We ran ωB97M-V//r2SCAN+rVV10 on the reaction Hf(hfac)2* + 2 Cl* → Hf vacancy + HfCl2(hfac)2(g) at a top Hf atom (originally bonded to 4 O and 3 Cl) on Cl-terminated (-111) surface of monoclinic HfO2 with 9.2 Cl atoms per nm² (surface unit cell of 1.31 nm²) (remark: not checked against measurements; includes the strain of a crowded layer; may include a rearrangement of the surface) and found that its desorption energy (E_des) of the etch product is 2.24 eV.

We ran r²SCAN on hydrogen at an interstitial site near the junction of orthorhombic-phase Hf0.5Zr0.5O2(100) and amorphous SiO2 (4.1 Å into the orthorhombic Hf0.5Zr0.5O2 from interface 2, bonded to 1 O at charge +1, bonded to 1 Hf + 2 Zr at charge -1) (remark: one site in one model; shallow levels aren't counted; its depth differs with its charge) and found that its stable charge state with the Fermi level at the VBM of orthorhombic Hf0.5Zr0.5O2 is 1 e and its stable charge q for EF at the CBM of orthorhombic Hf0.5Zr0.5O2 is -1 e.

We ran RPBE on the C interstitial at the (113) twin boundary of C54-type TiSi2 (areal solute density 1/0.72 nm⁻², indices referred to a cell with a < b < c) (remark: not checked against measurements; the fracture surfaces are metastable) and found that its Rice-Wang embrittlement energy per solute atom, signed negative for embrittlers and positive for cohesion enhancers, solute at its lowest-energy site on either fracture surface is -0.33 eV.

We ran ωB97X-D3(BJ) on the product complex of the gas-phase reaction Zr(N(CH3)2)4 + HOSiH2OSiH2OH → Zr(OSiH2OSiH2OH)(N(CH3)2)3 + HN(CH3)2 (singlet; second reactant: a molecular model of a pair of neighbouring silanols; surface modeled: silica) and found that its H-N internuclear distance for the bond formed in going from reactants to products is 1.02 angstrom and its Mayer bond order of the new H–N bond made by the reaction is 0.94.